1. CsFeGaF6 (P312), (11-20) surface, 10.8 Å film: r²SCAN+rVV10 IP 4.3 eV
2. SnHgCu2Te4 (I-42m), Ru_Sn center, substituted fraction x = 1/4: BLYP (remark: doubtful: it includes the strain energy of another functional's geometry) substitution energy E_sub 1.5 eV
3. W4NbS8Se2 (Cm), 2D slab, thickness 1 layer: DFT-LDA DOS near E_F (about ±0.2 eV) 0.262 states/eV per atom
4. TiRhSi (Pnma): DFT (PBEsol) θ_D from elastic constants 514.3 K
5. ordered In0.25Ga0.75Te0.5Se0.5 (Cm), 2D slab, thickness 1 layer: DFT-LDA (remark: doubtful: it includes the strain energy of another functional's geometry) ΔH_f -0.3 eV/atom
6. Co5NbTi4 (P4/mmm): DFT (PBEsol) a-axis lattice constant 2.892 Å, c lattice constant 15.36 Å, mass density 7.483 g/cc, mean NN distance 2.522 Å, separation of the closest pair of atoms 2.448 Å
7. ordered Cd0.5Hg0.5S0.5Se0.5(11-20) surface (P3m1), 10.6-Å-thick slab: HSEsol calculated smallest valence-to-conduction band gap at the same k-point 1.732 eV
8. ordered HfZr0.5Ti1.5In (Fmmm): r2SCAN meta-GGA cell volume per atom 20 Å3/atom
9. In3AgAs2S2 (P-4m2), neutral V_S center, 32-atom host supercell: HSE06 hybrid DFT calculated width of the largest electronic gap close to E_F 0.668 eV, calculated electronic gap between occupied and empty levels 0.668 eV
10. GaCo3, (100)-oriented film, thickness ≈ 7 Å: r2SCAN meta-GGA (remark: doubtful) work function Φ 4.5 eV
11. Al3Sc9O2 (P-3m1), Zn_Al center (site 1 of 2), substituted fraction x = 1/6: HSE06 hybrid DFT DOS near E_F (about ±0.4 eV) 0.720 states/eV per atom
12. Ir6MnTi5 (P2/m): DFT (PBEsol) (remark: not the ground state) lowest Γ-point phonon frequency excluding acoustic modes (imaginary reported as negative) 52.77 1/cm
13. Si4CGe3 (Pmm2), neutral V_Ge center (site 1 of 2), 32-atom host supercell: HSE06 hybrid DFT calculated width of the largest electronic gap close to E_F 0.338 eV, calculated electronic gap between occupied and empty levels 0.338 eV
14. Cu2CaAs2 (P-3m1): DFT (PBEsol) ΔH_f -0.4 eV/atom
15. ZrRb2Br6(111) surface (Fm-3m), 18.4-Å-thick slab: r²SCAN+rVV10 electron affinity 3.5 eV
16. HfSc3Mg2 (P4/mmm), neutral V_Hf center, 24-atom host supercell: r2SCAN meta-GGA mean outward displacement of first-shell atoms from the defect site -0.045 Å, displacement d_max of the most displaced host atom 0.615 Å